Simulation summary

orthorhombic RuB2(110), 4.9 Å thin film by BLYP => WF 4.76 eV
BaSr2RhO5 in Immm, (010) surface, 5.9 Å film by r2SCAN+D3(BJ)-ATM => WF 3.46 eV
Zr3O, (10-10) film, about 8 Å thick, with S for the outermost O by vdW-DF3-opt1 => WF 3.51 eV
Mg3YZn3(0001) in P63/m, 6.8 Å thin film by r2SCAN+D3(BJ)-ATM => WF 3.86 eV
SrIn2Bi(100) in Pmmn, 7.3 Å thin film by r²SCAN (remark: doubtful) => WF 2.57 eV
Y5GaAl4(110) in P4/mmm, 10.1 Å thin film by HSE06 => WF 3.31 eV
Pt4Ni5, (100) surface slab, roughly 8 Å in thickness, a {110} face of the cubic parent, outermost nickel substituted with iron by optPBE-vdW => WF 4.74 eV
Zr2CrZn(110) in P4/mmm, 6.9 Å thin film by r2SCAN+rVV10 => WF 4.28 eV
YTaN2(010) in Pnma, 6.4 Å thin film by PBEsol => WF 3.36 eV
IrCo2Al4 in R-3m, (0001) surface, 12.9 Å film by PBEsol => WF 4.54 eV
LiAs(010) in P21/c, 10.5 Å thin film by EV93 => WF 3.92 eV
Sc5RhAg4(101) in P4/mmm, 9.7 Å thin film by r²SCAN => WF 3.55 eV
Ti2CSb in R-3m, (11-20) surface, 4.8 Å film by PBEsol => WF 4.14 eV
Cu3SbTe4(110) in Pmn21, 11.1 Å thin film by HSE06 => WF 5.40 eV
Y6PtZn5(010) in Cmmm, 22.3 Å thin film by r2SCAN+SOC => WF 3.58 eV
BaLaBi in I4/mmm, (100) surface, 4.9 Å film by r²SCAN => WF 2.53 eV
NaO3(010) in Imm2, 13.5 Å thin film by HSE06 => WF 5.77 eV
MoSi2, (101) film, about 12 Å thick, with Al for the outermost Si by r²SCAN => WF 4.44 eV
Au5Al(10-10) in P-62m, 12.9 Å thin film by HSE06 (remark: doubtful) => WF 4.87 eV
Ti2Ru(010) in Cmcm, 6.6 Å thin film by BEEF-vdW => WF 4.47 eV
ScNiGe(010) in Pnma, 6.1 Å thin film by PBEsol => WF 4.26 eV
Ir2AuSi2(101) in I4/mmm, 10.4 Å thin film by HISS+SOC => WF 4.72 eV
Pd4AgSn, (100) surface slab, film thickness ~8 Å, plane indexed on the ordered lattice by r²SCAN => WF 4.41 eV
eta-Ti3N2(11-20) in R-3m, 8.9 Å thin film by rMS-RPBEl => WF 2.84 eV
CaAu4Ag2 in I4/mmm, (101) surface, 8.5 Å film by HSE06 => WF 4.50 eV
As2Se3, Si replacing As (Si_As) (6-fold site) in a sheet, dopant: Si, 6.25% by PBEsol+D3(BJ) (remark: doubtful) => WF 4.50 eV
RuRh in P-3m1, (0001) surface, 17.1 Å film by r²SCAN => WF 5.06 eV
Pt5Ni4(001) in C2/m, 22.7 Å thin film by PBEsol => WF 5.01 eV
CaAlSi(100) in I41md, 8.4 Å thin film by PBEsol => WF 3.71 eV
HfV2WN2 in P4mm, (110) surface, 4.3 Å film by r²SCAN => WF 3.75 eV
MgY2Ag(110) in P4/mmm, 13.0 Å thin film by HSE06 => WF 3.51 eV
NbAu2 in P6/mmm, (10-10) surface, 16.0 Å film by TASK => WF 5.03 eV